First-principles data

Within PBEsol, NbWSi$_4$(100) surface [Cmmm] (6.9 Å thin film) is found to have a surface formation energy of 2.41 J/m2.
tetragonal MoGe$_2$(110) surface (9.4 Å thin film) was studied in PBEsol, where its vacuum work function equals 4.37 eV.
Within PBEsol, WMoSi4 [Cmmm] is found to have a volume per atom of 13.4 Å^3/atom.
K$_4$PtPd(11-20) surface [R-3m] (10.7 Å thin film) was studied in HSE06@PBE, where its ionization potential equals 3.19 eV.